Calculated properties

Crystal, System, Functional, Remark, Permittivity between fields of ±1 MV/cm (normal to the film), Polarization induced by 1 MV/cm (normal to the film) [μC/cm²], Energy density stored at 1 MV/cm (normal to the film) [J/cm³]
perovskite SrZrO3, "(110) film at +2% biaxial strain, space group Pnma, pseudocubic axes a ≤ b, single domain at 0 K and fixed strain", LDA, not checked against measurements, 33.6, 2.89, 1.46